DFT results

compound	symmetry	system	theory	remark	result
near-interfacial V_O center in the Al2O3 (amorphous)/β-Ga2O3(-201) stack	-	site 1.1 Å inside β-Ga2O3, measured from interface 1, coordinated by 3 Ga	HISS	one site in one model; not converged with the cell's size; the same calculation in HSE06 missed its lab check	defect effective U parameter centered on charge state +1 -0.83 eV
Si4O5N2 layer on the (001) surface of silicon	-	interstitial H (charge -1; 1.0 Å into the Si from the interface; nearest its centre are H at 0.0 Å, Si at 1.5 Å and O at 2.4 Å) in a stack	PBEsol on HSE06 geometries	atoms' shifts narrowly missed their lab check; one small model of the interface; a bond of the stack has broken	initial-state N 1s binding energy shift due to the defect, for a single atom 3.6 Å from the defect centre -0.23 eV; initial-state O 1s binding energy shift due to the defect, for a single atom 3.7 Å from the defect centre -0.28 eV
the reaction HCHO* → HCO* + H* on Ru(0001) precovered with 11.8 F per nm²	-	1.02 nm² cell	harmonic transition-state theory on rev-vdW-DF2	this method missed its lab check on clean surfaces' barriers; the barrier may be far too high, as the path may not begin at the reactant's lowest pose	log10 of the rate constant of the forward reaction in s⁻¹ at 200 °C 3.3; log10 of the rate constant of the forward reaction in s⁻¹ at 300 °C 5.1; log10 of the rate constant of the forward reaction in s⁻¹ at 400 °C 6.3; log10 of the reverse rate coefficient in s⁻¹ per surface site at 300 °C, for unit coverages of the reacting species 12.4
the third intermediate in the aqueous cleavage of the Si-N bond of SiF2-NH in the ring SiF2NH(SiH2NH) (a cluster model of silicon nitride) by HF2⁻	-	3 further explicit waters, etchant at 1 mol/L, associative path; at this point: adduct	ωB97M-V/SMD//B3LYP-D4	-	Wiberg bond index (WBI) for the Si-N bond to the departing group 0.40; central Si atomic charge (IAO) 1.96 e; charge of the departing N atom in the intrinsic atomic orbital basis -0.98 e
Re at an Pd site in a-Pd80Si20	-	sample mean, one value per site	RPBE on r2SCAN geometries	the same calculation in r2SCAN missed its lab check; a learned potential made the glass; some hops differ from the host atom's; only 1 site gave a value; sites were chosen for an easy hop of the host's atom	ΔEa vs Pd self-diffusion, vacancy hop (barrier difference − binding) 0.36 eV
wurtzite GaN	P63mc	calcium–iron defect pair (Ca_Ga–Fe_Ga), charge -1, spin 5/2, about Cs symmetry, nucleus: Ga with 4 N at 1.95 to 1.96 Å, 3.16 Å from the atom with the most spin	DD-PBE0 on HSE06 geometries	-	CQ(⁶⁹Ga) 1.34 MHz; Voronoi atomic spin population ρ 0.008 electrons
amorphous GaZnO_x (Ga/Zn = 2/1)	-	O atom (bonded to 2 Ga and 1 Zn at 1.81 to 1.93 Å), quenched sample no. 5, free of defects	r2SCAN meta-GGA	such values missed their lab check; a learned potential made the glass	¹⁷O quadrupole coupling constant (C_Q) 4.89 MHz; asymmetry parameter η of the electric field gradient tensor 0.59
InSb:S (F-43m, N_S = 9.0×10²⁰ cm⁻³, 6.25% of Sb sites)	-	regular array of uncharged dopant atoms, r2SCAN+rVV10-optimized cell of the undoped host, spin-orbit effects omitted	r2SCAN meta-GGA	not checked against measurements; the doped cell's gap is inverted	energy shift of the top of the valence band on doping, with the cores of the host atoms lined up -0.136 eV; unfolded spectral weight of the valence band maximum 91 %; S share of the VB edge 1.7 %; dopant-induced CB edge shift (host-core reference) -0.353 eV; CBM spectral weight 89 %; CBM weight on S 2.9 %
Zn4SeS3	P-43m	Nb on Zn's site, an ordered alloy	r2SCAN with HSE06 band edges	-	maximum stable charge state, q_max 3 e; lowest stable charge state q 0.00 e
intermediate of the gas-phase ligand exchange Rh(acac)(cod) + BCl3 → Rh(cod)Cl + BCl2OC(CH3)(CHC(CH3)(O))	-	singlet, with both the old and the new bonds; acac: acetylacetonate, cod: 1,5-cyclooctadiene	ωB97M-V//ωB97X-D3(BJ)	not checked against measurements	enthalpy change from the free reactants at 298 K -66.9 kJ/mol
Si4O5N2 in the amorphous state	-	reaction Si-O + HCl → Si-Cl + H-O of one molecule with one Si-O bond, attack at the Si of one SiO3N1 unit, 1.63 Å bond picked for low saddle-point energy, leaving O shared by 2 Si with a bridging angle of 131°	r2SCAN+rVV10	this method missed its lab check on reaction energies; a learned potential made the glass; the attacked bond doesn't fully break	ΔrG at 25 °C and gas partial pressures of 1 bar each 0.97 eV; ΔrG at 400 °C and gas partial pressures of 1 bar each 1.54 eV; ΔrG at 900 °C and gas partial pressures of 1 bar each 2.27 eV
NiSi2	Fm-3m	germanium interstitial defect	RPBE on r2SCAN geometries	not checked against measurements; it pushes an atom of Si off its site	solution energy of Ge relative to bulk Ge 3.92 eV